DFT results

Formula; Symmetry; Theory; Remark; top zone-centre optical mode [cm^-1]
monoclinic Ti-Nb-Pd compound Ti3NbPd8; C2/m, monoclinic; PBEsol; without LO-TO splitting; 277